First-principles data

non-crystalline HfO<sub>2</sub> carrying 6.7 OH per nm² of surface, surface Hf atom (bonded to 7 O, and to O of the adsorbate; 3.7 Å below the adsorbate-free surface's top heavy atom) beside reacted HCOOH (split into CHO2 (on Hf) and H (on O)), adsorbate coverage of 0.84 per nm² / r²SCAN ΔSCF on r²SCAN+rVV10 geometries (remark: its lab check passed, but had no case like this; one small patch, and a learned potential made the glass; other products may be lower; less sure for a transition metal in a compound) / hafnium 4f7/2 core-electron binding energy shift (ΔCEBE) from the same level in the substrate 0.43 eV / initial-state part of BE(Hf 4f7/2) − BE(substrate Hf 4f7/2) 0.41 eV / final-state term of ΔE<sub>B</sub>(Hf 4f7/2) relative to the substrate peak 0.02 eV